{"formula": "ZnInNO", "sg": "Pca2₁", "case": "(100) slab, d_slab = 8.8 Å", "xc": "r2SCAN+D3(BJ)-ATM", "electron affinity [eV]": 4.76}
{"formula": "Ga₂AlAsTe₃", "sg": "Cm", "case": "(010) slab, d_slab = 10.2 Å", "xc": "HSE03", "electron affinity [eV]": 4.06}
{"formula": "Ta₂RuNiSi₂", "sg": "R3m", "case": "(112̄0) slab, d_slab = 8.1 Å", "xc": "PBEsol", "electron affinity [eV]": 4.19}
{"formula": "vacancy-ordered double perovskite Rb2ZrCl6", "sg": "Fm-3m", "case": "(111) surface, 11.7 Å film", "xc": "r2SCAN+rVV10", "electron affinity [eV]": 3.16}
{"formula": "CuAlSe2", "sg": "P42/m", "case": "(101) surface, 16.7 Å film", "xc": "HSE12", "electron affinity [eV]": 3.20}
{"formula": "In₂Ga₃AsSb₄", "sg": "R3m", "case": "(112̄0) slab, d_slab = 6.6 Å", "xc": "HSE06", "electron affinity [eV]": 4.34}
{"formula": "Al₆Te₅Se", "case": "two-dimensional structure", "xc": "PBEsol", "remark": "doubtful", "electron affinity [eV]": 3.33}
{"formula": "Sn2OFBr", "sg": "Cmme", "case": "(110) surface, 7.7 Å film", "xc": "HSE06", "electron affinity [eV]": 2.98}
{"formula": "BiSb₅SeTe₈", "sg": "Cm", "case": "two-dimensional structure, layer count 1", "xc": "r2SCAN+rVV10", "remark": "doubtful", "electron affinity [eV]": 4.23}
{"formula": "Ba₂MgP₂", "sg": "Cmc2₁", "case": "(100) slab, d_slab = 6.6 Å", "xc": "r2SCAN", "electron affinity [eV]": 2.78}
{"formula": "Ca₂CdSb₂", "sg": "Pnma", "case": "(110) slab, d_slab = 7.7 Å", "xc": "HSE06", "electron affinity [eV]": 3.24}
{"formula": "Sn₃Ge₂Si", "sg": "I4̄m2", "case": "(100) slab, H-passivated thin film, t = 8.6 Å", "xc": "PBEsol+D3", "electron affinity [eV]": 3.68}
{"formula": "SrCO₃", "sg": "P2₁/m", "case": "(010) slab, d_slab = 7.6 Å", "xc": "TPSS", "electron affinity [eV]": 1.68}
{"formula": "ordered Mg₀.₅Hg₀.₅S", "sg": "Pna2₁", "case": "(010) slab, d_slab = 12.2 Å", "xc": "PBEsol", "electron affinity [eV]": 4.34}
{"formula": "Sr₂ScSbO₆", "case": "thin (010)-oriented layer, thickness ~11 Å, Se replacing the outermost O atoms", "xc": "r2SCAN", "electron affinity [eV]": 5.21}
{"formula": "ordered MgSe₀.₅Te₀.₅", "sg": "P4/mmm", "case": "(110) slab, d_slab = 11.4 Å", "xc": "PBEsol", "electron affinity [eV]": 4.09}